With r2SCAN, we obtain for Au4Mg2Sr (I4/mmm, no. 139) a cell volume per atom of 20.5 Å3/atom.
With r2SCAN, we obtain for SrSiO2(OH)2 (Fdd2) an ion-clamped dielectric constant (r²SCAN) of 2.70.
Calculations on CaNiN (P42/mmc) with r2SCAN+rVV10 yield a formation energy from the elements of -0.79 eV/atom.
With r2SCAN, we obtain for CsF3Tl2 (I4/mmm, no. 139) a cell volume per atom of 23.6 Å3/atom.
Calculations on BaCuScTe3 (Cmcm, no. 63) with r2SCAN+rVV10 with independent particles and HSE06's gap, at long wavelengths yield an independent-particle birefringence Δn in the long-wavelength limit of 0.201 and a zero-frequency IPA refractive index n(0) of 3.00.
Calculations on Ga2MgTe4 (I-42m, no. 121) with r2SCAN yield a static dielectric constant ε0 of 10.6.
With HSE06, we obtain for V2MoO8 (Pmmn) a calculated Eg (direct) of 2.66 eV.
Calculations on F3SnTl (Amm2, no. 38) with r2SCAN+rVV10 yield a density of 6.46 g/cm^3, an E_compound − E_competing phases of 52 meV per atom and an E_coh per atom of 3.90 eV/atom.